{"formula": "MgAuIn", "sg": "F-43m", "case": "(110) surface plane, slab thickness = 6.8 Å", "xc": "DFT-PBEsol", "work function φ [eV]": 4.13}
{"formula": "dinickel silicide (Ni2Si)", "sg": "Fm-3m", "case": "(111) surface plane, slab thickness = 12.1 Å", "xc": "DFT-HSE06", "remark": "doubtful", "work function φ [eV]": 4.48, "experiment": "Ni2Si (Pnma): work function 4.94 eV"}
{"formula": "Ca2AlF8", "case": "slab cut parallel to the (100) plane, around 13 Å in thickness, indices relative to the ordered structure's axes", "xc": "DFT-PBEsol", "work function φ [eV]": 7.51}
{"formula": "Y2CoZn", "sg": "P4/mmm", "case": "(110) surface, 9.6 Å film", "xc": "BLYP", "work function φ [eV]": 2.34}